At the r2SCAN+rVV10 level, (dimethylamino)trimethylsilane adsorbed on AlN(0001) with θ(NH2) = 0.75 and θ(NH3) = 0.25 per top-layer Al atom (1.00 nm² cell) (remark: the polar slab has an unscreened field) shows a shortest distance from the molecule's H to the surface's H of 2.11 Å and a net Bader charge of the adsorbed molecule of 0.00 e.
At the r2SCAN+rVV10 level, butanethiol adsorbed on 4H-SiC(0001) surface with each outermost Si atom capped by a single H (0.98 nm² cell) (remark: on the hexagonally stacked one of this polytype's two terraces) shows a shortest distance from the molecule's H to the surface's H of 2.28 Å and a net Bader charge of the adsorbed molecule of -0.01 e.
According to r2SCAN+rVV10, H2 adsorbed on a full inhibitor layer of 2,2,6,6-tetramethyl-3,5-heptanedione (enol) (bound by Hthd + OH* → C11H19O2* + H2O; 1.4 per nm²) on a-SiO2 with a surface OH coverage of 4.1 per nm² (1.45 nm² cell) (remark: one patch of a glass that a learned potential made; the reference surface relaxed to a lower form; the slab has a lower form) has a shortest distance from the molecule's H to the surface's H of 2.37 Å and a net Bader charge of the adsorbed molecule of 0.00 e.
According to r2SCAN+rVV10, H2 adsorbed on a full inhibitor layer of (dimethylamino)trimethylsilane (bound by SiMe3(NMe2) + H* → SiC3H9* + C2H7N; 2.7 per nm²) on a-Al2O3 with a surface OH coverage of 7.2 per nm² (1.11 nm² cell) (remark: one patch of a glass that a learned potential made; the slab has a lower form) has a shortest distance from the molecule's H to the surface's H of 2.19 Å and a net Bader charge of the adsorbed molecule of 0.00 e.